Compound  System  Method  Remark  Result
amorphous Ga2O3  Ga atom (neighbours O at 1.81, 1.85, 1.86 and 1.86 Å; nearest metal Ga at 2.76 Å; 4.61 Å from the defect) at an O vacancy holding one H (charge 0; as H on metal; the missing O was bonded to 3 Ga; nearest metals Ga at 1.7 Å, Ga at 2.5 Å, Ga at 2.7 Å, Ga at 3.2 Å and Ga at 3.7 Å)  HSE06 on r2SCAN geometries  not checked against measurements; a learned potential made the glass; this method's Ga and In couplings were 30 to 70% too small in two measured radicals; the isotropic part lacks core polarization; this form is never the stable one in HSE06  A_iso(⁶⁹Ga) 32.5 MHz; principal ⁶⁹Ga hyperfine coupling constant of smallest magnitude 30.5 MHz; ⁶⁹Ga hyperfine principal value (intermediate in magnitude) 30.7 MHz; ⁶⁹Ga hyperfine principal value (largest in magnitude) 36.3 MHz
an extra Co atom in amorphous GeO2  charge +3, Fermi level at mid-gap, mean over cells' lowest sites  PBEsol on r2SCAN geometries  not checked against measurements; a learned potential made the glass  solution energy referenced to bulk Co 3.03 eV; solution energy referenced to the isolated Co atom -2.79 eV
monoclinic (P21/c) ZrO2 with Y on 6.25% of the cation sites and H on 3.12% of the anion sites  stress-free, one quasi-random Zr30Y2O62H2 cell  r2SCAN+rVV10  -  mean net Bader charge of Y 2.22 e; mean net Bader charge of Zr 2.68 e; mean net Bader charge of O -1.35 e; mean net Bader charge of H -0.64 e
beta-Si3N4 (0001) surface bearing 6.0 NH2 and 6.0 NH per nm²  etch step (*N)2(*NH)Si(NH2) + HCl(g) → (*N)2(*NH)SiCl + NH3(g) (HCl replacing NH2), 1.50 nm² supercell  RPBE//r2SCAN+rVV10  not checked against measurements; a proton is already shared or passed in the adsorbed state  adsorption energy before reaction (negative if bound) -0.48 eV